Within r²SCAN+rVV10, a C atom (bonded to H and 2 C; one of 3 alike) of intact adsorbed pyridine on Ir(111), with a quarter layer of O in fcc hollows (2×2) (coverage 0.98 per nm²) (remark: at best metastable, as a reacted form is lower) is found to have a bonded C–H distance of 1.08 Å, a d(C–C) of 1.38 Å and a height above the topmost non-hydrogen atom of the adsorbate-free surface of 3.1 Å.
interstitial Rh in a-SiCN:H with 39 at.% H (charge q = +3, EF − E_VBM = Eg/2, mean of the per-cell minimum-energy sites) was studied in PBEsol on r²SCAN geometries (remark: not checked against measurements; the glass is a bond-switching model), where its solution energy relative to bulk Rh equals 6.61 eV and its solution energy relative to an isolated Rh atom equals -0.07 eV.
The reaction O-H* + MoO2Cl2 → O-MoO2Cl* + HCl at a full inhibitor layer of CF3COOH (bound by CF3COOH + OH* → C2O2F3* + H2O; 3.6 per nm²) on amorphous Al2O3 surface with an OH density of 7.2 nm⁻² (1.11 nm² surface unit cell) was studied in r²SCAN+rVV10 (remark: not checked against measurements; an unconfirmed saddle; one patch of a glass that a learned potential made; the slab has a lower form), where its apparent barrier (transition state vs. separated reactants) equals 0.68 eV and its ETS − EIS, with the adsorbed state as initial state (IS) equals 1.47 eV.
Within B2GP-PLYP-D3(BJ)//ωB97X-D3(BJ), the gas-phase ion-pair formation e⁻ + SnMe3(OPh) → SnMe3⁺ + OPh⁻ + e⁻ (remark: not checked against measurements) is found to have a 0 K thermochemical threshold energy of 7.06 eV.
Within ωB97M-V//ωB97X-D3(BJ), the gas-phase dissociation Si(nBu)F3⁻ → SiF3 + nBu⁻ (remark: not checked against measurements; the ion is at best metastable; a dipole-bound anion wouldn't show in this basis) is found to have a D(0 K) of 3.38 eV.
Within DFT-r2SCAN, an O atom (bonded to 2 In and 2 Zn at 2.00 to 2.16 Å) in amorphous indium-zinc oxide (2:1 In:Zn) (melt-quench model no. 2, without defects) (remark: such values missed their lab check; a learned potential made the glass) is found to have a ¹⁷O C_Q of -1.96 MHz and a η (EFG) of 0.46.
Within optB88-vdW//rev-vdW-DF2, the reaction Al(dmap)(CH3)* → Al(dmap)* + CH3* on Ni(111) (dmap: 1-dimethylamino-2-propoxide) (remark: the same calculation in rev-vdW-DF2 missed its lab check) is found to have a transition-state energy relative to the adsorbed reactant of 0.44 eV.
Within ωB97M-V//ωB97X-D3(BJ), the gas-phase dissociation Si(NH2)(NMe2)3⁺ → Si(NH2)(NMe2)2⁺ + NMe2 (remark: not checked against measurements) is found to have a D(0 K) of 1.96 eV.
vanadium substituting for W next to a vacancy of S in an isolated, free-standing 2H-WS2 monolayer was studied in r²SCAN+rVV10+SOC (remark: such values missed their lab check), where its acceptor ionization energy (0/-) equals 0.45 eV, its (0/-) level's depth below the conduction band minimum equals 1.26 eV, its (0/-1) charge transition level relative to the vacuum level equals -5.28 eV, its (-/2-) level relative to the valence band maximum equals 2.37 eV, its (-/2-) level's depth below the conduction band minimum equals -0.66 eV and its (-1/-2) charge transition level relative to the vacuum level equals -3.35 eV.
Pt(MeCp)Me3 adsorbed on TiN(111), with a full layer of O in the places of the next N (coverage 1.08 per nm², intact) was studied in rev-vdW-DF2 (remark: an idealized termination; a bond of the surface opens), where its min. d(Pt–Ti), adsorbate Pt to surface Ti equals 2.79 Å.
Within r²SCAN+rVV10, a C atom (in C5H5; bonded to H and 2 C, and to W of the surface; C-C 1.47 to 1.48 Å, C-surface W 2.37 Å; one of 2 alike) of the adsorbed product of the step RuCp2 → Ru(C5H5)* + C5H5* on adsorbate-free W(110) (0.88 nm⁻² coverage) (remark: the product may have lower forms) is found to have a bonded C–H distance of 1.08 Å and a height above the topmost non-hydrogen atom of the adsorbate-free surface of 2.1 Å.
Within DFT-r2SCAN, As on Te's site next to interstitial H in zinc-blende CdTe in F-43m (charge 0, C3v symmetry, local vibrational mode: the 3rd highest of 3, mostly of atoms other than the defect's H, 2-fold degenerate) is found to have a vibrational frequency in the harmonic approximation of 203 1/cm, a harmonic wavenumber for a supercell of 64 lattice sites with single-k-point sampling of 199 1/cm and a harmonic vibrational frequency of the deuterated defect (H → D) of 201 1/cm.
Within HSE06 on r²SCAN geometries, an O atom (bonded to 1 In, 1 Ga and 2 Zn; to 2 In, 1 Ga and 1 Zn without the defect; 3.74 Å from the defect) at interstitial H (charge -1; as a hydroxyl; nearest metals Ga at 2.5 Å, Zn at 2.6 Å, Zn at 2.7 Å, In at 2.7 Å and Zn at 2.8 Å) in amorphous phase of InGaZnO4 (270 K/ps quench) (remark: such values missed their lab check; a learned potential made the glass; it may ionize in a larger cell; metals trap two of the electrons, and in HSE06 such forms are almost never as stable as charge +1; includes a lasting rearrangement of the glass) is found to have a ¹⁷O C_Q of -3.04 MHz.
H at a vacancy trap on the Zr sublattice of cubic ZrC in No. 225 (H coordination: 5 Zr, host C off-site) was studied in DFT-r2SCAN, where its QTAIM atomic charge q(H) equals -0.70 e and its volume of the H atom's Bader basin equals 8.6 Å³.
Within DFT-PBEsol, layered hexagonal (held flat) AlN with Gd on 16.7% of the cation sites (stress-free, one quasi-random Al40Gd8N48 cell) (remark: not checked against measurements) is found to have a relative energy with respect to the wurtzite phase of 217.8 meV per formula unit.
oxygen vacancy in amorphous In–Ga–O (In:Ga = 2:1) (independent structural model 6 with 180 atoms) was studied in HSE06 (relaxed in HSE06) (remark: a learned potential made the glass; not checked against measurements; corrected for the glass's own relaxation), where its minimax barrier for long-range diffusion starting at the lowest-energy site, charge state +2 equals 1.62 eV.
the reactant complex of the gas-phase reaction HfCpCl3 + B(OH)(OSiH3)2 → Hf(OB(OSiH3)2)Cl3 + CpH (singlet; second reactant: a molecular model of boron's hydroxyl; surface modeled: silica) was studied in PBE0-D3(BJ)//ωB97X-D3(BJ) (remark: not checked against measurements), where its ΔH_298 with respect to the isolated reactants equals -32.6 kJ mol⁻¹.
ferroelectric orthorhombic (Pca2_1) Hf0.5Zr0.5O2 with 1.56% uncompensated oxygen vacancies (per O site) (σ = 0, Hf16Zr16O63 SQS (one configuration), lowest path found for P reversal of 32 f.u., no constraint on the path) was studied in HSE06 on r²SCAN+rVV10 geometries (remark: not checked against measurements; the saddle is unconfirmed; a path that begins at a vacancy wasn't tried), where its polarization switching barrier equals 66.5 meV per formula unit.
Within ωB97M-V//PBE0-D3(BJ), the gas-phase reaction MoOF4 + H2 → Mo(O)HF3 + HF (remark: not checked against measurements) is found to have a one-step enthalpic barrier at 298 K, measured from the isolated reactants of 166.9 kJ mol⁻¹, a single-step activation free energy from separated reactants at 298 K and 1 bar of 200 kJ mol⁻¹, a single-step activation free energy from separated reactants at 500 K and 1 bar of 223 kJ mol⁻¹ and a single-step activation free energy from separated reactants at 700 K and 1 bar of 247 kJ mol⁻¹.
the intermediate in the aqueous cleavage of the Si-O bond of Si(OSiH3)2(CH3)-OSiH3 (a cluster model of a low-k organosilicate) by water (helped by F⁻) (3 further explicit waters, etchant at 1 mol/L, associative path; at this point: adduct) was studied in ωB97M-V/SMD//B3LYP-D4, where its Si–O(leaving group) Wiberg bond index equals 0.69, its net atomic charge of the silicon centre from intrinsic atomic orbitals equals 1.77 e and its IAO partial charge of the leaving oxygen atom equals -1.01 e.
Within ωB97M-V with measured sublimation enthalpies and rev-vdW-DF2's formation energy of the solid, the reaction 13 Al(CH3CH(CH2)CH3)3(g) + 9/2 [Cu(Me-amd)]2(g) → Cu9Al4(s) + 9 Al(CH3CH(CH2)CH3)2(Me-amd)(g) + 21 CH3C(CH2)CH3(g) + 21/2 H2(g) (Me-amd: N,N'-dimethylacetamidinate) (remark: this method missed its lab check) is found to have a ΔH_rxn(298 K) of -6.81 eV.
Within DFT-r2SCAN, a Zr atom (bonded to 6 O at 2.06 to 2.14 Å; 5.0 Å into the amorphous ZrO2 from the electrode's outer plane) in a stack of Pt(111)/a-ZrO2/Pt(111) (remark: one small model of the interface) is found to have a ground-state Bader charge of Zr of 2.65 e and an on-site electron population difference, core-hole state minus ground state, in bands within ~1 eV of EF of 0.08.
Within dielectric-dependent range-separated hybrid r²SCAN, Ni on Mo's site in free-standing monolayer 2H-MoSe2 is found to have a stable defect charge q (EF = midgap) of 0.00 e, a largest stable q (signed) of 1 e and a minimum stable charge state of -2 e.
Within DFT-r2SCAN, an In atom (bonded to 6 O; 2.47 Å from the defect) at interstitial H (charge -1; as a hydroxyl; nearest metals Zn at 2.3 Å, In at 2.5 Å, In at 2.6 Å, In at 2.8 Å and In at 2.8 Å) in amorphous indium-zinc oxide (1:1 In:Zn) (remark: not checked against measurements; a learned potential made the glass; metals trap two of the electrons, and in HSE06 such forms are almost never as stable as charge +1; includes a lasting rearrangement of the glass; without the cell's charged background, about 0.2 eV higher per unit of positive charge; with the core hole its sign may differ) is found to have an initial-state contribution to the In 1s binding energy shift from the average over In atoms in the defect-free film of 0.23 eV and an In 1s binding energy shift in the initial-state approximation, relative to the same atom without the defect of 0.19 eV.
the gas-phase dissociative ionization e⁻ + FeF(CO)2 → Fe(CO)2 + F⁺ + 2 e⁻ was studied in ωB97M-V//ωB97X-D3(BJ) (remark: not checked against measurements; the double hybrid and the other functionals disagree; a ground state's spin is unsure), where its 0 K thermochemical threshold energy equals 22.53 eV.
an excess nitrogen atom in a-Ti37Al27C36 (not ZPE-corrected, mean across cells) was studied in RPBE on rescaled r²SCAN geometries (remark: not checked against measurements; for H in metallic glasses such barriers are mostly above the measured ones; a learned potential made the glass), where its activation energy for permeation per atom relative to N2 gas equals -0.05 eV.
The reaction Al* + 3 F* + 2 Zn(C2H5)2(g) → Al vacancy + AlF(C2H5)2(g) + 2 ZnF(C2H5)(g) at a top Al atom (originally bonded to 4 F and 2 O) on non-crystalline AlOF (for a reconstructed variant of the surface, lateral cell area 1.39 nm²) was studied in r²SCAN+rVV10 (remark: this method missed its lab check on which materials etch; one site of one small amorphous model), where its total reaction energy per atom removed equals 6.96 eV.
Al-terminated P63/mmc Al3Ir(0001) with a flat, clean surface (cut with its top layer 1.32 Å above the next (Al/Ir) layer, primitive surface cell) was studied in PBEsol+SOC + Boltzmann transport (remark: the same calculation in r2SCAN missed its lab check on pure metals), where its non-specularity 1 − p of electron scattering (0 if specular) equals 0.007, its thickness-normalised excess resistivity Δρ·d for one surface of a thick film equals 0.45 μΩ cm nm, its complement of the specularity parameter, 1 - p, before structural relaxation (0 for specular scattering) equals 0.008 and its slope of film resistivity versus inverse thickness per surface, thick-film limit, if surface scattering were fully diffuse equals 69.08 μΩ cm nm.
Within DFT (LDA), Ni-doped polar orthorhombic HfO2 (Pca2₁) with Ni on 3.12% of cation sites and charge-compensating vacancies on 1.56% of O sites (0 GPa, Hf31NiO63 quasirandom supercell, single configuration) is found to have an average clamped static dielectric constant of 20.7, a κ along the long axis a (static, fixed strain) of 18.8, a clamped static relative permittivity along b of 22.6 and a static dielectric constant along the polar c axis at fixed strain of 20.8.
Within LAK on r²SCAN geometries, crystalline SiGe (F-43m) containing 6.25 Ga_Ge impurities per hundred Ge sites (1.5×10²¹ cm⁻³) (neutral dopants arranged periodically in an ordered alloy, fixed undoped r2SCAN cell, without spin-orbit interaction) (remark: not checked against measurements) is found to have an EV − EF (undoped host with the same number of holes in jellium) of 0.440 eV.
Within DFT-r2SCAN, N at the asymmetric 70° grain boundary (10 -6 -4 1)/(8 -6 -2 -9) in hcp Ru (lowest arrangement found, 7.94 solute atoms per nm²) (remark: the solute changed the boundary's structure; a lower structure may exist) is found to have a d_min(N-Ru) of 1.91 Å, a mean Bader charge QB per N impurity atom of -1.00 e and a mean atomic volume of the N solutes from Voronoi tessellation of 10.8 Å³.
O at a vacancy trap on the Ru sublattice of cubic RuAl in No. 221 (O adjacent to 2 Al and 3 Ru, including the cost of creating the vacancy, H2O as O source with H2 as by-product, elemental reservoir for the removed Ru) was studied in PBEsol on rescaled r²SCAN geometries (remark: not checked against measurements), where its solution energy without ZPE correction equals 2.68 eV and its solution energy including r2SCAN zero-point energy equals 2.47 eV.